Within PBE+D3(BJ), monoclinic Mo<sub>4</sub>S<sub>2</sub>Se<sub>3</sub>Te<sub>3</sub> in Pm, monoclinic is found to have a density of electronic states g(E) within roughly 0.4 eV on either side of the Fermi level of 0.367 states/eV per atom.